First-principles data

harmonic transition-state theory on optB88-vdW//rev-vdW-DF2 predicts that the reaction Rh(Cp)* → Rh(cyclo[CCHCHCHCH])* + H* on Rh(100) (remark: the same calculation in rev-vdW-DF2 missed its lab check on barriers) has a log10 of the forward rate constant in s⁻¹ (200 °C) of 4.0, a log10 of the forward rate constant in s⁻¹ (300 °C) of 5.4 and a log10 of the forward rate constant in s⁻¹ (400 °C) of 6.4.
harmonic transition-state theory on optB88-vdW//rev-vdW-DF2 predicts that the reaction AlH2(Cp)* → AlH2* + (Cp)* on Al/Rh-terminated RhAl(110) (remark: the same calculation in rev-vdW-DF2 missed its lab check on barriers; an adsorbate's ring lies on the surface, and has nearly left its metal) has a log10 of the forward rate constant in s⁻¹ (200 °C) of 10.6, a log10 of the forward rate constant in s⁻¹ (300 °C) of 11.1 and a log10 of the forward rate constant in s⁻¹ (400 °C) of 11.5.
harmonic transition-state theory on optB88-vdW//rev-vdW-DF2 predicts that Ti(HI)(NH)I₃* → Ti(NH)I₃* + HI* on N/Ti-terminated TiN(100) (remark: the same calculation in rev-vdW-DF2 missed its lab check on barriers) has a log10 of the forward rate constant in s⁻¹ (200 °C) of 12.4, a log10 of the forward rate constant in s⁻¹ (300 °C) of 12.5 and a log10 of the forward rate constant in s⁻¹ (400 °C) of 12.6.
harmonic transition-state theory on r²SCAN+rVV10//rev-vdW-DF2 predicts that the reaction Ru(acac)3* → Ru(acac)2* + acac* on Ru(10-15) predosed with 5.9 NH per nm² (1.69 nm² cell, acac: acetylacetonate) (remark: the same calculation in rev-vdW-DF2 missed its lab check on clean surfaces' barriers; the layer rearranges into a higher form than its reference, and a lower one may exist; the search may have missed a lower arrangement of the layer; may be too fast, as any rise to the separated fragments isn't counted) has a log10 of the forward rate constant in s⁻¹ (200 °C) of 9.3, a log10 of the forward rate constant in s⁻¹ (300 °C) of 9.9, a log10 of the forward rate constant in s⁻¹ (400 °C) of 10.4 and a log10 of the reaction probability per collision from the gas (300 °C, if the layer doesn't block it) of 0.0.
harmonic transition-state theory on rev-vdW-DF2 predicts that Ta(CH₃)₃Cl₂* dissociation into Ta(CH₂)(CH₃)₂Cl₂* and H* on Si-terminated TaSi₂(10-12) with 7.9 preadsorbed Cl atoms per nm² (A = 1.53 nm²) (remark: this method missed its lab check on clean surfaces' barriers; the surface itself rearranges; the layer rearranges into a lower form than its reference; counts from the reactant's rearranged layer; the top may be too high, as its layer is in a higher form than the reactant's; may include a further rebuilding of the surface; may be too fast, as any rise to the separated fragments isn't counted) has a log10 of the forward rate constant in s⁻¹ (200 °C) of -11.4, a log10 of the forward rate constant in s⁻¹ (300 °C) of -7.4 and a log10 of the forward rate constant in s⁻¹ (400 °C) of -4.6.
harmonic transition-state theory on r²SCAN+rVV10//rev-vdW-DF2 predicts that the reaction Ni(Me-amd)2* + H* → Ni(Me-amd)* + HMe-amd* on Al/Ni-terminated NiAl(110) precovered with 11.0 H per nm² (1.64 nm² cell, HMe-amd: N,N'-dimethylacetamidine, Me-amd: N,N'-dimethylacetamidinate) (remark: the same calculation in rev-vdW-DF2 missed its lab check on clean surfaces' barriers; the barrier may be far too high, as the path may not begin at the reactant's lowest pose; the surface itself rearranges; the layer rearranges into a higher form than its reference, and a lower one may exist; the path's real top is probably higher; the barrier may be too low, as DFT didn't follow the whole path; a lower path may have been missed; only an estimate, as no saddle converged; may be too fast, as any rise to the separated fragments isn't counted) has a log10 of the forward rate constant in s⁻¹ (200 °C, per site at unit coverages) of -17.6, a log10 of the forward rate constant in s⁻¹ (300 °C, per site at unit coverages) of -12.1 and a log10 of the forward rate constant in s⁻¹ (400 °C, per site at unit coverages) of -8.3.
harmonic transition-state theory on r²SCAN+rVV10//rev-vdW-DF2 gives the reaction AlCl3* → AlCl2* + Cl* on Al-terminated γ-TiAl(110) precovered with 6.6 I per nm² (A = 1.37 nm²) (remark: the same calculation in rev-vdW-DF2 missed its lab check on clean surfaces' barriers; the surface itself rearranges; the barrier may be far too high, as the path may not begin at the reactant's lowest pose; may include a further rebuilding of the surface; the slab's lower magnetic state isn't used; may be too fast, as any rise to the separated fragments isn't counted) a log10 of the forward rate constant in s⁻¹ (200 °C) of 1.8, a log10 of the forward rate constant in s⁻¹ (300 °C) of 3.5 and a log10 of the forward rate constant in s⁻¹ (400 °C) of 4.7.
harmonic transition-state theory on RPBE//rev-vdW-DF2 gives the splitting of surface-bound SiH₂I₂ into surface-bound SiHI₂ and H on the Co/Si-terminated (100) face of CoSi already carrying 20.5 adsorbed cobalt atoms per square nanometer (A = 1.17 nm²) (remark: an adsorbed state may be short-lived; it may split as it lands; the saddle is mainly another motion than the bond's breaking; further bonds break past the saddle) a log10 of the forward rate constant in s⁻¹ (200 °C) of 11.0, a log10 of the forward rate constant in s⁻¹ (300 °C) of 11.3 and a log10 of the forward rate constant in s⁻¹ (400 °C) of 11.5.
harmonic transition-state theory on r²SCAN+rVV10//rev-vdW-DF2 predicts that the reaction [CH3][N]1[SiH]2[N]([CH3])[C]12[CH3]* → cyclo[C(CH3)N(CH3)SiHN(CH3)]* on Ni(111) (remark: the same calculation in rev-vdW-DF2 missed its lab check on barriers; it probably has a faster way to split; further bonds break past the saddle) has a log10 of the forward rate constant in s⁻¹ (200 °C) of 4.1, a log10 of the forward rate constant in s⁻¹ (300 °C) of 5.3, a log10 of the forward rate constant in s⁻¹ (400 °C) of 6.1 and a log10 of the reaction probability per collision from the gas (300 °C) of 0.0.
harmonic transition-state theory on r²SCAN+rVV10//rev-vdW-DF2 gives the reaction Al(N(CH3)2)3* + Ni(tmeda)Cl2* → Al(N(CH3)2)3Cl* + Ni(tmeda)Cl* on Al-terminated Ni2Al3(10-11) (tmeda: tetramethylethylenediamine) (remark: the same calculation in rev-vdW-DF2 missed its lab check on barriers; only an estimate, as no saddle converged) a log10 of the forward rate constant in s⁻¹ (200 °C, per site at unit coverages) of -37.4, a log10 of the forward rate constant in s⁻¹ (300 °C, per site at unit coverages) of -28.9, a log10 of the forward rate constant in s⁻¹ (400 °C, per site at unit coverages) of -23.0 and a log10 of the backward rate constant in s⁻¹ (300 °C, per site at unit coverages) of -29.2.
harmonic transition-state theory on RPBE//rev-vdW-DF2 gives the reaction HCOOH* → HCOO* + H* on Ir(211) precovered with 12.8 F per nm² (1.09 nm² cell) (remark: the barrier may be too high, as the path starts above the reactants' lowest state; the layer rearranges into a higher form than its reference, and a lower one may exist) a log10 of the forward rate constant in s⁻¹ (200 °C) of -13.9, a log10 of the forward rate constant in s⁻¹ (300 °C) of -9.2, a log10 of the forward rate constant in s⁻¹ (400 °C) of -5.9, a log10 of the backward rate constant in s⁻¹ (300 °C, per site at unit coverages) of 3.1 and a log10 of the reaction probability per collision from the gas (300 °C, if the layer doesn't block it) of -25.0.
harmonic transition-state theory on r²SCAN+rVV10//rev-vdW-DF2 predicts that SiH₂F₂(ads) → SiHF₂(ads) + H(ads) on Ti₅Si₃(0001) with mixed Si/Ti termination (remark: the same calculation in rev-vdW-DF2 missed its lab check on barriers; run without spin, with rev-vdW-DF2's change with spin added; the program warned about an electronic state) has a log10 of the forward rate constant in s⁻¹ (200 °C) of 4.8, a log10 of the forward rate constant in s⁻¹ (300 °C) of 6.3, a log10 of the forward rate constant in s⁻¹ (400 °C) of 7.4, a log10 of the backward rate constant in s⁻¹ (300 °C, per site at unit coverages) of -1.9 and a log10 of the reaction probability per collision from the gas (300 °C) of 0.0.
harmonic transition-state theory on r²SCAN+rVV10//rev-vdW-DF2 predicts that MoOCl₄* → MoCl₄* + O* on Mo(321) precovered with 16.2 B/nm² (A = 1.11 nm²) (remark: the same calculation in rev-vdW-DF2 missed its lab check on clean surfaces' barriers; it may split as it lands; the search may have missed a lower arrangement of the layer; the barrier may be far too high, as the top wasn't joined to the reactant; no saddle, as the path falls straight to the products; may be too fast, as any rise to the separated fragments isn't counted) has a log10 of the forward rate constant in s⁻¹ (200 °C) of 7.4, a log10 of the forward rate constant in s⁻¹ (300 °C) of 8.2 and a log10 of the forward rate constant in s⁻¹ (400 °C) of 8.8.
harmonic transition-state theory on rev-vdW-DF2 gives the surface reaction MoCl₄* + H* → MoCl₃* + HCl* on the Si-terminated Mo₅Si₃(110) surface (remark: this method missed its lab check on barriers; a bond is so stretched that an adsorbate may be little more than its pieces; the barrier may be far too high, as the path may not begin at the reactant's lowest pose; the path may not begin at the reactant's pose; only an estimate, as no saddle converged; further bonds break past the saddle) a log10 of the forward rate constant in s⁻¹ (200 °C, per site at unit coverages) of -7.8, a log10 of the forward rate constant in s⁻¹ (300 °C, per site at unit coverages) of -4.0 and a log10 of the forward rate constant in s⁻¹ (400 °C, per site at unit coverages) of -1.4.
harmonic transition-state theory on r²SCAN+rVV10//rev-vdW-DF2 gives the reaction Al(dmap)Cl* → Al(dmap)* + Cl* on Al/Cu-terminated η2-CuAl(001) (axes b < c < a) (dmap: 1-dimethylamino-2-propoxide) (remark: the same calculation in rev-vdW-DF2 missed its lab check on barriers; the saddle has no imaginary mode on a rigid slab) a log10 of the forward rate constant in s⁻¹ (200 °C) of 7.2, a log10 of the forward rate constant in s⁻¹ (300 °C) of 8.1, a log10 of the forward rate constant in s⁻¹ (400 °C) of 8.7 and a log10 of the backward rate constant in s⁻¹ (300 °C, per site at unit coverages) of 9.0.
harmonic transition-state theory on optB88-vdW//rev-vdW-DF2 predicts that the reaction Al(EtCp)Cl2* → Al(EtCp)Cl* + Cl* on Al/Co-terminated CoAl(110) (remark: the same calculation in rev-vdW-DF2 missed its lab check on barriers; an adsorbate's ring lies on the surface, and has nearly left its metal) has a log10 of the forward rate constant in s⁻¹ (200 °C) of 11.4, a log10 of the forward rate constant in s⁻¹ (300 °C) of 11.6, a log10 of the forward rate constant in s⁻¹ (400 °C) of 11.8 and a log10 of the backward rate constant in s⁻¹ (300 °C, per site at unit coverages) of 10.5.
harmonic transition-state theory on r²SCAN+rVV10//rev-vdW-DF2 gives the reaction CH3NC(CH2)NCH3* → CH3NCNCH3* + CH2* on Si-terminated CoSi2(111) precovered with 5.4 Cl per nm² (1.12 nm² cell) (remark: the same calculation in rev-vdW-DF2 missed its lab check on clean surfaces' barriers; the surface itself rearranges; the layer rearranges into a lower form than its reference; the layer has a lower arrangement that the search missed; counts from the reactant's rearranged layer; the barrier may be too low, as DFT didn't follow the whole path) a log10 of the forward rate constant in s⁻¹ (200 °C) of 3.1, a log10 of the forward rate constant in s⁻¹ (300 °C) of 5.0, a log10 of the forward rate constant in s⁻¹ (400 °C) of 6.4 and a log10 of the backward rate constant in s⁻¹ (300 °C, per site at unit coverages) of 1.0.
harmonic transition-state theory on rev-vdW-DF2 predicts that the reaction Sc(Me-amd)Cp2* + H* → ScCp2* + HMe-amd* on Al/Sc-terminated Al3Sc(111) precovered with 6.9 H per nm² (2.03 nm² cell, HMe-amd: N,N'-dimethylacetamidine, Me-amd: N,N'-dimethylacetamidinate) (remark: this method missed its lab check on clean surfaces' barriers; the layer rearranges into a higher form than its reference, and a lower one may exist; the search may have missed a lower arrangement of the layer; only an estimate, as no saddle converged; may be too fast, as any rise to the separated fragments isn't counted) has a log10 of the forward rate constant in s⁻¹ (200 °C, per site at unit coverages) of -14.2, a log10 of the forward rate constant in s⁻¹ (300 °C, per site at unit coverages) of -9.6 and a log10 of the forward rate constant in s⁻¹ (400 °C, per site at unit coverages) of -6.5.
harmonic transition-state theory on rev-vdW-DF2 gives CH₂C(CH₂)NH(ads) → CH₂C(CH₂)N(ads) + H(ads) on NiSi(010) (Ni/Si termination, b < a < c) (remark: this method missed its lab check on barriers) a log10 of the forward rate constant in s⁻¹ (200 °C) of 2.2, a log10 of the forward rate constant in s⁻¹ (300 °C) of 4.1, a log10 of the forward rate constant in s⁻¹ (400 °C) of 5.4 and a log10 of the backward rate constant in s⁻¹ (300 °C, per site at unit coverages) of 3.7.
harmonic transition-state theory on optB88-vdW//rev-vdW-DF2 gives the surface reaction SiH₃Cl* → SiH₃* + Cl* over PtSi(011), Si-terminated, axes b < a < c, with a preadsorbed F density of 5.1 per nm² (A = 1.58 nm²) (remark: the same calculation in rev-vdW-DF2 missed its lab check on clean surfaces' barriers) a log10 of the forward rate constant in s⁻¹ (200 °C) of -4.1, a log10 of the forward rate constant in s⁻¹ (300 °C) of -1.4, a log10 of the forward rate constant in s⁻¹ (400 °C) of 0.5 and a log10 of the reaction probability per collision from the gas (300 °C, if the layer doesn't block it) of -13.1.
harmonic transition-state theory on rev-vdW-DF2 predicts that the reaction SiH3Cl* → SiH2Cl* + H* on Si-terminated IrSi(011) (axes b < a < c) precovered with 4.4 PF3 per nm² (A = 1.57 nm²) (remark: this method missed its lab check on clean surfaces' barriers) has a log10 of the forward rate constant in s⁻¹ (200 °C) of 9.1, a log10 of the forward rate constant in s⁻¹ (300 °C) of 9.4, a log10 of the forward rate constant in s⁻¹ (400 °C) of 9.6 and a log10 of the backward rate constant in s⁻¹ (300 °C, per site at unit coverages) of 5.1.
harmonic transition-state theory on r²SCAN+rVV10//rev-vdW-DF2 gives hydrogen transfer from adsorbed CH₃CH₂CHC to the Si-terminated (10-11) surface of hexagonal MoSi₂ to form adsorbed CH₃CHCHC (remark: the same calculation in rev-vdW-DF2 missed its lab check on barriers) a log10 of the forward rate constant in s⁻¹ (200 °C) of 0.4, a log10 of the forward rate constant in s⁻¹ (300 °C) of 2.6, a log10 of the forward rate constant in s⁻¹ (400 °C) of 4.2 and a log10 of the backward rate constant in s⁻¹ (300 °C, per site at unit coverages) of 1.8.
harmonic transition-state theory on optB88-vdW//rev-vdW-DF2 predicts that cyclo[C(CH₃)(SiH₃)CHCHCHCH]* → (MeCp)* + SiH₃* on the Si-terminated ZrSi₂(021) surface (axes c < a < b) (remark: the same calculation in rev-vdW-DF2 missed its lab check on barriers) has a log10 of the forward rate constant in s⁻¹ (200 °C) of 7.0, a log10 of the forward rate constant in s⁻¹ (300 °C) of 8.1, a log10 of the forward rate constant in s⁻¹ (400 °C) of 8.9, a log10 of the backward rate constant in s⁻¹ (300 °C, per site at unit coverages) of -3.6 and a log10 of the reaction probability per collision from the gas (300 °C) of -1.1.
harmonic transition-state theory on optB88-vdW//rev-vdW-DF2 gives the reaction CCHCH2CHCCH2CH2CO* → CCHCH2CHCCHCH2CO* + H* on Pt(111) (remark: the same calculation in rev-vdW-DF2 missed its lab check on barriers) a log10 of the forward rate constant in s⁻¹ (200 °C) of 2.6, a log10 of the forward rate constant in s⁻¹ (300 °C) of 4.4, a log10 of the forward rate constant in s⁻¹ (400 °C) of 5.8 and a log10 of the backward rate constant in s⁻¹ (300 °C, per site at unit coverages) of 4.2.